Computed values

Crystal & Symmetry & System & Theory & Remark & Result & expt. \\
\hline
Au5BO4 & P1 & - & DFT (r2SCAN) & - & atomic volume 15 A^3/atom & - \\
monoclinic F2 K2 O5 Sr1 Tc2 & P2₁/m & - & DFT (r2SCAN) & - & maximum local moment m_max 1.26 μB; magnetization 0.00 T; lowest energy among non-FM spin configurations, referenced to FM -238 meV per magnetic atom & - \\
Lu2ZnO4 & P-3m1 & - & DFT (r2SCAN) & - & net magnetic moment μ 0.0 μ_B/atom & - \\
triclinic Bi1 Se6 Sr1 Y2 & P1 & - & DFT (r2SCAN) & - & atomic volume 31 A^3/atom & - \\
tetragonal F1 Nb1 O2 & P4mm & - & DFT (r2SCAN) & - & calculated density 3.24 g/cm^3; E_hull (compound itself excluded from the hull) 67 meV atom⁻¹; crystal binding energy relative to isolated atoms 6.28 eV atom⁻¹ & F1 Nb1 O2 (cubic, Pm-3m): density 4 g/cm³ (298 K) \\
rhombohedral Al4 C7 Si4 & R3̄m & - & DFT (r2SCAN) & - & atomic volume 11 A^3/atom & - \\
monoclinic As1 Ga5 Sc1 & P2/m & - & DFT (r2SCAN) & - & ΔEf -0.4 eV atom⁻¹ & - \\
Ru2VO6 & P42/mnm & - & r²SCAN+U & - & calculated density 6.23 g/cm^3; density of states at the Fermi energy 0.239 per eV per atom & - \\
cubic As1 Br1 Te1 & F4̄3m & - & r²SCAN+rVV10 & - & net magnetic moment μ 0.0 μ_B/atom & - \\
monoclinic Ga1 In1 Se1 & P2₁/m & - & r²SCAN+rVV10 & - & net magnetic moment μ 0.0 μ_B/atom & - \\
monoclinic Ag1 As1 Se2 & Cm & spin-restricted & r²SCAN+rVV10 & - & ΔEf -0.1 eV atom⁻¹ & Ag1 As1 Se2 (phase not stated): formation enthalpy -54.4 kJ/mol (298 K, EMF) \\
GaTi2TaO8 & P2/m & (201) surface & DFT (r2SCAN) & - & surface energy 1.0 J m⁻² & - \\
tetragonal Fe1 Mg2 W1 & P4/nmm & - & PET-OMat, harmonic, on a structure that the potential relaxed and DFT didn't & - & minimum optical mode frequency at Γ from a machine-learning force field (MLFF, imaginary modes negative) 6 1/cm; ω_max(Γ) (MLIP, no LO-TO splitting) 263 1/cm; lowest cell-doubling zone-boundary phonon frequency (MLIP, imaginary modes shown as negative) 2 1/cm; wavenumber of the largest imaginary mode from a machine-learned force field (written as negative, 0 if absent) 0 1/cm; maximum phonon frequency (machine-learning potential) 276 1/cm; average phonon frequency from a machine-learning interatomic potential 165 1/cm & - \\
monoclinic Bi2 S6 Sn1 Zr1 & P2₁/m & spin-restricted & r²SCAN+rVV10 & - & calculated density 5.50 g/cm^3; crystal binding energy relative to isolated atoms 4.14 eV atom⁻¹ & - \\
tetragonal As1 Fe1 Na1 & P4/nmm & - & DFT (r2SCAN) & - & calculated density 4.51 g/cm^3; E_hull (compound itself excluded from the hull) -61 meV atom⁻¹; crystal binding energy relative to isolated atoms 3.28 eV atom⁻¹ & - \\
tetragonal Cd1 F4 K4 S1(114) & I4/mmm & - & DFT (r2SCAN) & perhaps lowered by a distortion & surface energy 0.3 J m⁻² & - \\
Li2CdGe & P63/mmc & (0001) surface & r²SCAN+D4 & - & workfunction 2.5 eV & - \\
orthorhombic B2 Fe1 Nb1 & Amm2 & - & DFT-PBEsol & - & bulk modulus B0 267 GPa & - \\
monoclinic Al2 Mg2 O5 & C2/m & - & DFT (r2SCAN) & - & calculated density 3.59 g/cm^3; E_hull (compound itself excluded from the hull) 33 meV atom⁻¹; crystal binding energy relative to isolated atoms 5.92 eV atom⁻¹ & - \\
hexagonal Mn1 N1 Ti2 & P6₃/mmc & - & DFT (r2SCAN) & - & maximum local moment m_max 3.86 μB; magnetization 0.00 T; abs((N_↑ − N_↓)/(N_↑ + N_↓)) at EF 0.00 %; lowest energy among non-FM spin configurations, referenced to FM -51 meV per magnetic atom & - \\
orthorhombic Cu1 Li2 O4 V1 & Pmn2₁ & element: Li & r²SCAN+U & - & avg. E_bind per Li atom 3.85 eV; average potential vs. Li metal for complete Li removal 3.85 V; volume change upon lithium uptake relative to the lithium-free structure -8.9 %; decomposition energy after full lithium extraction (negative if stable) 134 meV atom⁻¹ & - \\
CuTaF8 & P2/c & - & r²SCAN+rVV10 & - & ΔEf -2.7 eV atom⁻¹ & - \\
tetragonal La3 N6 Ti2 & I4/mmm & - & DFT (r2SCAN) & - & bulk modulus B0 163 GPa & - \\
Cs3Au3Bi2 & Ibam & - & DFT (r2SCAN) & - & ΔEf -0.4 eV atom⁻¹ & - \\